Simulation summary

SnSi$_{5}$ in I-4m2, No. 119, ε_[110] = +1.2%, uniaxial by rMGGAC => calculated E$_{gap}$ 0.71 eV
TaNbMoAu in F-43m, No. 216 by DFT-HSE06 => calculated E$_{gap}$ 0.00 eV
Te$_{3}$SeO$_{8}$ in C2, No. 5, at 8 gigapascals by DFT-HSE06 => calculated E$_{gap}$ 4.32 eV
K$_{2}$AcLaSe$_{4}$ in P2/m, No. 10, at the lattice parameters of K$_{2}$AcLaS$_{4}$ by DFT-HSE06 => calculated lowest direct bandgap 2.973 eV
MgLiVO$_{4}$ in Cmcm, No. 63, at 10 gigapascals by DFT-HSE06 => minimum optical phonon frequency ω$_{min}$ at the Γ point (imaginary modes negative) 112.5 cm⁻¹
Ta2Nb2Mo3Pt in Pmmm by DFT-PBEsol => electronic density of states near the Fermi level (within about 0.4 eV) 0.670 states/eV per atom, VRH shear modulus G 93.96 GPa, aggregate Young's modulus Y (VRH) 249.8 GPa, Γ-point frequency of the computational cell's topmost phonon branch 246.8 cm⁻¹, enthalpy of mixing ΔH$_{mix}$ from the Pmmm end members Nb$_{4}$Mo$_{3}$Pt and Ta$_{4}$Mo$_{3}$Pt 0.234 meV/atom, ν$_{VRH}$ 0.329
Hg$_{2}$SeS in C2/m, No. 12 by DFT-HSE06 => calculated lowest direct bandgap 0.918 eV, m$_{h}$* (harmonic average over directions) 0.425 m₀
YSc$_{3}$Pt$_{4}$Sb$_{4}$ in P-43m, No. 215 by DFT-PBEsol => V/N 21.5 Å^3/atom
rock salt titanium nitride in Fm-3m, No. 225, +1% equibiaxial strain in (001) by DFT-r2SCAN => electronic density of states near the Fermi level (within about 0.2 eV) 0.415 states/eV per atom, Fermi velocity averaged over the Fermi surface 7.154 10⁵ m/s, directionally averaged bare plasma frequency 7.741 eV, ω$_{p}$ (basal plane) 7.691 eV, bare c-axis plasma frequency ω$_{p}$,c 7.838 eV, direction-averaged ρλ 6.096 10⁻¹⁶ Ω m² [experiment: unstrained TiN (Fm-3m): plasma energy = 7 eV]
L12 trinickel aluminide, +3.6% equibiaxial strain in (110) by DFT-HSE06 => calculated E$_{gap}$ 0.00 eV [experiment: unstrained Ni3Al (Cu3Au type, Pm-3m): band gap = 0 eV (a metal, no gap)]
ZrTiTe$_{6}$ in Pm, No. 6 by PBEsol+DMFT => calculated E$_{gap}$ 0.00 eV
SrAl2P2 in P63/mmc by r2SCANh => calculated lowest direct bandgap 2.179 eV
Cs$_{2}$Rb$_{2}$Mg$_{3}$CdP$_{4}$ in Fmm2, No. 42 by DFT-r2SCAN (remark: doubtful) => m$_{h}$* (harmonic average over directions) 0.744 m₀
Ag$_{3}$AsSe$_{4}$ in P-43m, No. 215, -2.4% equibiaxial strain in (111) by PET-OMAD-S (machine-learned potential) => strain-induced change in total energy 6.122 meV/atom, ⟨σ$_{∥}$⟩ (tension positive) -1.561 GPa
Ca$_{2}$ZnTe$_{2}$S in Immm, No. 71 by WC => V/N 26.5 Å^3/atom
Au2ZnSnSTe3 in Cm, no. 8 by PET-OMat-S (machine-learned potential) (remark: without LO-TO splitting) => highest Γ-point phonon frequency 245 cm⁻¹
cubic silicon nitride, +2.4% strain along the [001] axis, no transverse cell relaxation by DFT (LDA) => strain-induced change in total energy 7.300 meV/atom, σ$_{uniaxial}$ (tensile > 0) 12.57 GPa
MgLi2SiTe4 in I-42m, +2% uniaxial strain along [100] by DFT-PBEsol => strain-induced change in total energy 0.747 meV/atom, σ$_{uniaxial}$ (tensile > 0) 0.418 GPa
potassium hexafluorotantalate in R-3, No. 148 by DFT-PBEsol (remark: without LO-TO splitting) => highest Γ-point phonon frequency 683 cm⁻¹
Ga$_{3}$B$_{2}$P$_{5}$ in Imm2, No. 44 by BLYP (remark: doubtful: it includes the strain energy of another functional's geometry) => enthalpy of formation -0.24 eV per atom
CuScSe2 in P4/mmm by PET-OMat-S (machine-learned potential) => elastic modulus C$_{44}$ 15.84 GPa, ν$_{VRH}$ 0.336, longitudinal sound velocity v$_{l}$ (polycrystalline) 4.513 km s⁻¹, transverse elastic wave velocity in the polycrystal 2.243 km s⁻¹, elastic-constant Debye temperature T$_{D}$ 277.9 K
Hg2Zn2TeS3 in Cm by DFT-r2SCAN => enthalpy of formation -0.50 eV per atom
Mg$_{2}$YPd$_{2}$ in I4/mmm, No. 139 by DFT-HSE06 (remark: without LO-TO splitting) => highest Γ-point phonon frequency 336 cm⁻¹
BaRh2Sn in R-3m by PBEsol+SOC => electronic density of states near the Fermi level (within about 0.2 eV) 0.741 states/eV per atom